Calculated properties

formula	symmetry	functional	P–P nearest-neighbor distance [Å]	first-neighbor distance r(Fe–S) [Å]
FePS	P2/m	r²SCAN	2.18	2.21